Computed values

the gas-phase dissociative electron attachment e⁻ + Mo(O)Me → MoMe + O⁻ by ωB97M-V//ωB97X-D3(BJ) (remark: not checked against measurements) => thermochemical reaction threshold ΔE(0 K) 4.51 eV
gas-phase dissociative electron attachment e⁻ + WCl5(SMe2) → WCl4(SMe2)⁻ + Cl by PBE0-D3(BJ)//ωB97X-D3(BJ) (remark: not checked against measurements) => thermochemical reaction threshold ΔE(0 K) 0.68 eV
gas-phase dissociative electron attachment e⁻ + Si(OH)(OtBu) → Si(OtBu)⁻ + OH by PBE0-D3(BJ)//ωB97X-D3(BJ) (remark: not checked against measurements) => thermochemical reaction threshold ΔE(0 K) 4.60 eV
gas-phase dissociative ionization e⁻ + ZnMe(dmae) → Zn(dmae)⁺ + CH3 + 2 e⁻, dmae: 2-dimethylaminoethoxo by PBE0-D3(BJ)//ωB97X-D3(BJ) (remark: not checked against measurements) => thermochemical reaction threshold ΔE(0 K) 9.69 eV
process CuS(g) + e⁻ → Cu⁺(g) + S(g) + 2e⁻ by r2SCAN-D4//ωB97X-D3(BJ) (remark: not checked against measurements) => thermochemical reaction threshold ΔE(0 K) 11.45 eV
gas-phase reaction e + Ir(SiH3) → Ir⁺ + SiH3 + 2e by B2GP-PLYP-D3(BJ)//ωB97X-D3(BJ) (remark: not checked against measurements; a ground state's spin is unsure) => thermochemical reaction threshold ΔE(0 K) 11.94 eV
gas-phase dissociative ionization e⁻ + GaCl2(StBu) → GaCl2⁺ + StBu + 2 e⁻ by r2SCAN-D4//ωB97X-D3(BJ) (remark: not checked against measurements) => thermochemical reaction threshold ΔE(0 K) 11.51 eV
gas-phase dissociative ionization e⁻ + Mo(CO)5(PMe3) → Mo(CO)5⁺ + PMe3 + 2 e⁻ by r2SCAN-D4//ωB97X-D3(BJ) (remark: not checked against measurements) => thermochemical reaction threshold ΔE(0 K) 10.47 eV
gas-phase dissociative electron attachment e⁻ + SnCl2(NEtMe) → SnCl2 + NEtMe⁻ by ωB97M-V//ωB97X-D3(BJ) (remark: not checked against measurements) => thermochemical reaction threshold ΔE(0 K) 0.47 eV
CO⁺ + AlCl3 + 2e⁻ fragmentation channel of gas-phase AlCl3(CO) under electron impact by CCSD(T)//ωB97X-D3(BJ) (remark: not checked against measurements) => thermochemical reaction threshold ΔE(0 K) 14.47 eV
electron-attachment-induced cleavage of vapor-phase ReO2H into neutral Re(O)H and the atomic oxygen anion by PBE0-D3(BJ)//ωB97X-D3(BJ) (remark: not checked against measurements; a ground state's spin is unsure) => thermochemical reaction threshold ΔE(0 K) 5.36 eV
the gas-phase dissociative electron attachment e⁻ + Hf(tBu)(OMe)3 → Hf(tBu)(OMe)2⁻ + OCH3 by r2SCAN-D4//ωB97X-D3(BJ) (remark: not checked against measurements) => thermochemical reaction threshold ΔE(0 K) 4.93 eV
polar dissociation of an isolated W(C6H6)(CO)3 molecule to W(CO)3⁻ and C6H6⁺ by electron impact by ωB97M-V//ωB97X-D3(BJ) (remark: not checked against measurements) => thermochemical reaction threshold ΔE(0 K) 10.83 eV
electron-attachment-induced PH3 loss from gas-phase ZnCl2(PH3) giving ZnCl2⁻ by ωB97M-V//ωB97X-D3(BJ) (remark: not checked against measurements) => thermochemical reaction threshold ΔE(0 K) -0.72 eV
the gas-phase dissociative ionization e⁻ + HfF(NH2) → Hf(NH2) + F⁺ + 2 e⁻ by PBE0-D3(BJ)//ωB97X-D3(BJ) (remark: not checked against measurements; the spin-orbit correction may lower a closed shell slightly too much) => thermochemical reaction threshold ΔE(0 K) 24.14 eV
the gas-phase ion-pair formation e⁻ + CF3CO → CF3⁻ + CO⁺ + e⁻, parent molecule: trifluoroacetyl radical by PBE0-D3(BJ)//ωB97X-D3(BJ) (remark: not checked against measurements) => thermochemical reaction threshold ΔE(0 K) 12.94 eV
gas-phase dissociative electron attachment e⁻ + Ir(acac) → Ir⁻ + acac, acac: acetylacetonato by ωB97M-V//ωB97X-D3(BJ) (remark: not checked against measurements) => thermochemical reaction threshold ΔE(0 K) 1.70 eV
gas-phase dissociative electron attachment e⁻ + Hf(vinyl)Cl3 → HfCl3⁻ + C2H3 by PBE0-D3(BJ)//ωB97X-D3(BJ) (remark: not checked against measurements) => thermochemical reaction threshold ΔE(0 K) 2.46 eV
gas-phase dissociative ionization e⁻ + Si(nPr)Cl3 → SiCl3⁺ + nPr + 2 e⁻ by ωB97M-V//ωB97X-D3(BJ) (remark: not checked against measurements) => thermochemical reaction threshold ΔE(0 K) 11.71 eV
the gas-phase dissociative ionization e⁻ + GeH(GeH3) → GeH + GeH3⁺ + 2 e⁻ by CCSD(T)//ωB97X-D3(BJ) (remark: not checked against measurements) => thermochemical reaction threshold ΔE(0 K) 10.30 eV
dipolar dissociation (DD) channel e⁻ + AlH(NH2)2 → [NH2]⁻ + [AlH(NH2)]⁺ + e⁻ (gas phase) by r2SCAN-D4//ωB97X-D3(BJ) (remark: not checked against measurements) => thermochemical reaction threshold ΔE(0 K) 10.82 eV
gas-phase dissociative ionization e⁻ + GeHEt2 → GeHEt⁺ + C2H5 + 2 e⁻ by PBE0-D3(BJ)//ωB97X-D3(BJ) (remark: not checked against measurements) => thermochemical reaction threshold ΔE(0 K) 10.06 eV
gas-phase dissociative ionization e⁻ + Mg(EtCp)2 → Mg(EtCp)⁺ + EtCp + 2 e⁻ by ωB97M-V//ωB97X-D3(BJ) (remark: not checked against measurements) => thermochemical reaction threshold ΔE(0 K) 9.79 eV
gas-phase ion-pair formation e⁻ + Zn(tBu)2 → Zn(tBu)⁻ + tBu⁺ + e⁻ by B2GP-PLYP-D3(BJ)//ωB97X-D3(BJ) (remark: not checked against measurements) => thermochemical reaction threshold ΔE(0 K) 8.24 eV